First-principles data

Within DD-r2SCAN, P on Si's site next to a vacancy of Si in α-quartz SiO2 [P3221] (in its lowest form at each charge) (remark: depends on the cell's size; the supercell may bias an open shell's anisotropy; not checked against measurements) is found to have a dE_f/dε_∥ ((001) biaxial strain, tension positive, charge state +1, EF = E_VBM) of -40 meV/%, a dE_f/dε for uniaxial stress ∥ [100] (ε > 0 in tension, q = +1, EF = E_VBM, min. over orientations) of -105 meV/% and a max. dE_f/dε over orientations (uniaxial stress ∥ [100], tensile ε > 0, q = +1, EF = E_VBM) of 41 meV/%. A vacancy–scandium defect pair (Va(O)–Sc(Hf)) in hafnium oxide (HfO2) [Pca21] (most stable geometry for each charge state) was studied in HSE06 hybrid DFT (remark: the supercell may bias an open shell's anisotropy; not checked against measurements), where its dE_f/dε for biaxial strain in the (001) plane, tension positive, q = 0 equals 45 meV/% and its formation energy change per unit tensile strain under [100] uniaxial stress, defect charge 0 equals 24 meV/%. Within DD-r2SCAN, a nitrogen–hafnium defect pair (N(O)–Hf(In)) in c-In2O3 (most stable geometry for each charge state) (remark: the pair may not be bound; the supercell may bias an open shell's anisotropy; not checked against measurements) is found to have a min. slope of formation energy vs. (001) biaxial tensile strain across orientational variants of the defect, q = +1, EF = VBM of -46 meV/%, a maximum dE_f/dε over defect orientations for biaxial tensile strain in the (001) plane, q = +1, EF at the VBM of -8 meV/%, a dE_f/dε for uniaxial stress ∥ [110] (ε > 0 in tension, q = +1, EF = E_VBM, min. over orientations) of -28 meV/% and a max. dE_f/dε over orientations (uniaxial stress ∥ [110], tensile ε > 0, q = +1, EF = E_VBM) of 2 meV/%. A calcium–beryllium defect pair (Ca(Ga)–Be(Ga)) in β-Ga2O3 [C2/m] (most stable geometry for each charge state) was studied in r2SCAN meta-GGA (remark: the supercell may bias an open shell's anisotropy; not checked against measurements), where its dE_f/dε_∥ ((001) biaxial strain, tension positive, charge state -1, EF = E_VBM) equals -108 meV/% and its linear coefficient of E_f(ε) for uniaxial stress in the [100] direction, ε > 0 in tension, charge state -1, εF at the VBM equals -39 meV/%. Hf on Al's site next to a vacancy of O in alpha-Al2O3 [R-3c] (in its lowest form at each charge) was studied in r2SCAN meta-GGA (remark: the supercell may bias an open shell's anisotropy; not checked against measurements), where its dE_f/dε for biaxial strain in the (001) plane, tension positive, q = 0 equals -198 meV/%, its strain sensitivity of the defect formation energy under [100] uniaxial tensile stress, signed minimum over orientations (q = 0) equals -88 meV/% and its strain sensitivity of the defect formation energy under [100] uniaxial tensile stress, signed maximum over orientations (q = 0) equals -34 meV/%. A vacancy–scandium defect pair (Va(O)–Sc(Zr)) in m-ZrO2 (most stable geometry for each charge state) was studied in DD-r2SCAN (remark: the supercell may bias an open shell's anisotropy; not checked against measurements), where its dE_f/dε for biaxial strain in the (001) plane, tension positive, q = 0 equals 29 meV/% and its formation energy change per unit tensile strain under [100] uniaxial stress, defect charge 0 equals -9 meV/%.